Within GGA-PBEsol, Ni4AlAs3 [P-6m2, No. 187] (-1.5% uniaxial strain along [0001]) is found to have a V/N of 13.7 Å3/atom.
Within GGA-PBEsol, K4BiAsCl12 [R-3m, No. 166] is found to have a D_calc of 2.874 g/cm3, a nearest-neighbor distance averaged over all atoms of 2.657 angstrom, a lattice parameter a of 7.162 angstrom, a c lattice constant of 33.78 angstrom and an average of the 6 shortest interatomic distances from the As site of 2.300 angstrom.
AgSn8Sb [C222, No. 21] was studied in GGA-PBE, where its V/N equals 28.8 Å3/atom.
Mg4HfN4 [P-43m, No. 215] was studied in GGA-PBEsol, where its static dielectric constant ε0 equals 10.7.